Computed values

Task: estimate the r2SCAN result for D022 Ni3V (for T = 300 K) (remark: metallic, and in good metals electrons carry most of the heat; the lattice part leaves out scattering by electrons, so may be too high).
Answer: κe (Wiedemann–Franz, 300 K) 54 W/m·K, phononic part of the thermal conductivity 24 W/m·K, lattice thermal conductivity κ_pure of isotopically pure material 27 W/m·K, κ_lat (grain size 100 nm) 18 W/m·K, lattice thermal diffusivity αL 6.8 mm²/s, volumetric heat capacity at constant volume 3.49 MJ/(m³ K) and anharmonic phonon linewidth as a percentage of phonon frequency (weighted by heat capacity) 0.49

Task: estimate the r2SCAN result for Al4Zr2C5 (R-3m) (for T = 300 K) (remark: metallic, and in good metals electrons carry most of the heat; the lattice part leaves out scattering by electrons, so may be too high).
Answer: κe (Wiedemann–Franz, 300 K) 13 W/m·K, lattice thermal conductivity (κl) along [100] 29 W/m·K, lattice thermal conductivity along the b axis 29 W/m·K and c-axis lattice thermal conductivity 10 W/m·K

Q: What does r2SCAN give for MoAl5 (P6322) (at 300 K) (remark: metallic, and in good metals electrons carry most of the heat; the lattice part leaves out scattering by electrons, so may be too high)?
A: The κe (Wiedemann–Franz, 300 K) is 62 W/m·K, the phononic part of the thermal conductivity is 12 W/m·K, the lattice thermal conductivity κ_pure of isotopically pure material is 12 W/m·K, the κ_lat (grain size 100 nm) is 8.3 W/m·K, the lattice thermal diffusivity αL is 5.1 mm²/s, the volumetric heat capacity at constant volume is 2.39 MJ/(m³ K) and the anharmonic phonon linewidth as a percentage of phonon frequency (weighted by heat capacity) is 0.76.

Task: estimate the r2SCAN result for Pd5Mn3 (Cmmm) (for T = 300 K) (remark: metallic, and in good metals electrons carry most of the heat; the lattice part leaves out scattering by electrons, so may be too high).
Answer: carrier thermal conductivity LσT at 300 K calculated with PBEsol 81 W/m·K, phononic part of the thermal conductivity 5.3 W/m·K, lattice thermal conductivity κ_pure of isotopically pure material 5.4 W/m·K, κ_lat (grain size 100 nm) 4.2 W/m·K, lattice thermal diffusivity αL 2.0 mm²/s, volumetric heat capacity at constant volume 2.66 MJ/(m³ K) and anharmonic phonon linewidth as a percentage of phonon frequency (weighted by heat capacity) 1.5

Task: estimate the r2SCAN result for AlB2-type niobium diboride (P6/mmm) (for T = 300 K) (remark: metallic, and in good metals electrons carry most of the heat; the lattice part leaves out scattering by electrons, so may be too high).
Answer: κe (Wiedemann–Franz, 300 K) 74 W/m·K, phononic part of the thermal conductivity 83 W/m·K, lattice thermal conductivity κ_pure of isotopically pure material 88 W/m·K, κ_lat (grain size 100 nm) 35 W/m·K, lattice thermal diffusivity αL 28 mm²/s, volumetric heat capacity at constant volume 2.93 MJ/(m³ K) and anharmonic phonon linewidth as a percentage of phonon frequency (weighted by heat capacity) 0.36
As measured, it has a thermal conductivity of 16.7 W/(m K) (AlB2 type, 293 K).

Task: estimate the r2SCAN result for Sn2Ru (I4/mcm) (for T = 300 K) (remark: metallic, and in good metals electrons carry most of the heat; the lattice part leaves out scattering by electrons, so may be too high).
Answer: κe (Wiedemann–Franz, 300 K) 38 W/m·K, phononic part of the thermal conductivity 2.5 W/m·K, lattice thermal conductivity κ_pure of isotopically pure material 2.5 W/m·K, κ_lat (grain size 100 nm) 1.9 W/m·K, lattice thermal diffusivity αL 1.2 mm²/s, volumetric heat capacity at constant volume 2.05 MJ/(m³ K) and anharmonic phonon linewidth as a percentage of phonon frequency (weighted by heat capacity) 3.9

Q: What does r2SCAN give for anticotunnite dimagnesium silicide (for T = 300 K) (remark: metallic, and in good metals electrons carry most of the heat; the lattice part leaves out scattering by electrons, so may be too high)?
A: The κe (Wiedemann–Franz, 300 K) is 12 W/m·K, the phononic part of the thermal conductivity is 2.2 W/m·K, the lattice thermal conductivity κ_pure of isotopically pure material is 2.2 W/m·K, the κ_lat (grain size 100 nm) is 1.9 W/m·K, the lattice thermal diffusivity αL is 1.1 mm²/s, the volumetric heat capacity at constant volume is 1.93 MJ/(m³ K) and the anharmonic phonon linewidth as a percentage of phonon frequency (weighted by heat capacity) is 3.2.
As measured, Mg2Si (Fm-3m) has a thermal conductivity of 7.91 W/(m K).

Q: What does r2SCAN give for trigonal V6C5 (for T = 300 K) (remark: metallic, and in good metals electrons carry most of the heat; the lattice part leaves out scattering by electrons, so may be too high)?
A: The carrier thermal conductivity LσT at 300 K calculated with PBEsol is 13 W/m·K, the phononic part of the thermal conductivity is 48 W/m·K, the lattice thermal conductivity κ_pure of isotopically pure material is 48 W/m·K, the κ_lat (grain size 100 nm) is 19 W/m·K, the lattice thermal diffusivity αL is 17 mm²/s, the volumetric heat capacity at constant volume is 2.89 MJ/(m³ K) and the anharmonic phonon linewidth as a percentage of phonon frequency (weighted by heat capacity) is 0.31.

Q: What does r2SCAN give for Cu3Au-type Ir3Ta (for T = 300 K) (remark: metallic, and in good metals electrons carry most of the heat; the lattice part leaves out scattering by electrons, so may be too high)?
A: The κe (Wiedemann–Franz, 300 K) is 94 W/m·K, the phononic part of the thermal conductivity is 43 W/m·K, the lattice thermal conductivity κ_pure of isotopically pure material is 44 W/m·K, the κ_lat (grain size 100 nm) is 25 W/m·K, the lattice thermal diffusivity αL is 16 mm²/s, the volumetric heat capacity at constant volume is 2.68 MJ/(m³ K) and the anharmonic phonon linewidth as a percentage of phonon frequency (weighted by heat capacity) is 0.18.

Q: What does r2SCAN give for hafnium metal (P6/mmm) (for T = 300 K) (remark: metallic, and in good metals electrons carry most of the heat; the lattice part leaves out scattering by electrons, so may be too high)?
A: The κe (Wiedemann–Franz, 300 K) is 20 W/m·K, the lattice thermal conductivity (κl) along [100] is 6.6 W/m·K, the lattice thermal conductivity along the b axis is 6.6 W/m·K and the c-axis lattice thermal conductivity is 16 W/m·K.
As measured, Hf (P63/mmc) has a thermal conductivity of 22.9 W/(m K). As measured, Hf (hcp, P63/mmc) has a thermal conductivity of 0.223 W/(cm K) (323 K).

Q: What does r2SCAN give for YGe2 (Cmmm) (at 300 K) (remark: metallic, and in good metals electrons carry most of the heat; the lattice part leaves out scattering by electrons, so may be too high)?
A: The κe (Wiedemann–Franz, 300 K) is 13 W/m·K, the lattice thermal conductivity along the a axis within a single 100 nm grain is 1.5 W/m·K, the κL ∥ b (within one 100 nm grain) is 0.61 W/m·K and the κL along c in a single 100 nm grain is 1.9 W/m·K.

Q: What does r2SCAN give for Pd7Se4 (P21212) (for T = 300 K) (remark: metallic, and in good metals electrons carry most of the heat; the lattice part leaves out scattering by electrons, so may be too high)?
A: The κe (Wiedemann–Franz, 300 K) is 7.9 W/m·K, the phononic part of the thermal conductivity is 1.5 W/m·K, the lattice thermal conductivity κ_pure of isotopically pure material is 1.5 W/m·K, the κ_lat (grain size 100 nm) is 1.2 W/m·K, the lattice thermal diffusivity αL is 0.65 mm²/s, the volumetric heat capacity at constant volume is 2.26 MJ/(m³ K) and the anharmonic phonon linewidth as a percentage of phonon frequency (weighted by heat capacity) is 2.8.

Q: What does r2SCAN give for Pd2Nb (Immm) (for T = 300 K) (remark: metallic, and in good metals electrons carry most of the heat; the lattice part leaves out scattering by electrons, so may be too high)?
A: The κe (Wiedemann–Franz, 300 K) is 59 W/m·K, the phononic part of the thermal conductivity is 13 W/m·K, the lattice thermal conductivity κ_pure of isotopically pure material is 13 W/m·K, the κ_lat (grain size 100 nm) is 9.9 W/m·K, the lattice thermal diffusivity αL is 5.0 mm²/s, the volumetric heat capacity at constant volume is 2.54 MJ/(m³ K) and the anharmonic phonon linewidth as a percentage of phonon frequency (weighted by heat capacity) is 0.73.

Q: What does r2SCAN give for ZrSi2-type hafnium digermanide (for T = 300 K) (remark: metallic, and in good metals electrons carry most of the heat; the lattice part leaves out scattering by electrons, so may be too high)?
A: The κe (Wiedemann–Franz, 300 K) is 28 W/m·K, the phononic part of the thermal conductivity is 12 W/m·K, the lattice thermal conductivity κ_pure of isotopically pure material is 13 W/m·K, the κ_lat (grain size 100 nm) is 8.4 W/m·K, the lattice thermal diffusivity αL is 5.5 mm²/s, the volumetric heat capacity at constant volume is 2.21 MJ/(m³ K) and the anharmonic phonon linewidth as a percentage of phonon frequency (weighted by heat capacity) is 0.71.

Q: What does r2SCAN give for TiAlN2 (P4/mmm) (for T = 300 K) (remark: metallic, and in good metals electrons carry most of the heat; the lattice part leaves out scattering by electrons, so may be too high)?
A: The κe (Wiedemann–Franz, 300 K) is 55 W/m·K, the phononic part of the thermal conductivity is 26 W/m·K, the lattice thermal conductivity κ_pure of isotopically pure material is 26 W/m·K, the κ_lat (grain size 100 nm) is 16 W/m·K, the lattice thermal diffusivity αL is 7.9 mm²/s, the volumetric heat capacity at constant volume is 3.25 MJ/(m³ K) and the anharmonic phonon linewidth as a percentage of phonon frequency (weighted by heat capacity) is 1.4.

Task: estimate the r2SCAN result for L11 CuPt (R-3m) (for T = 300 K) (remark: metallic, and in good metals electrons carry most of the heat; the lattice part leaves out scattering by electrons, so may be too high).
Answer: κe (Wiedemann–Franz, 300 K) 220 W/m·K, phononic part of the thermal conductivity 6.0 W/m·K, lattice thermal conductivity κ_pure of isotopically pure material 6.0 W/m·K, κ_lat (grain size 100 nm) 4.6 W/m·K, lattice thermal diffusivity αL 2.0 mm²/s, volumetric heat capacity at constant volume 2.92 MJ/(m³ K) and anharmonic phonon linewidth as a percentage of phonon frequency (weighted by heat capacity) 2.8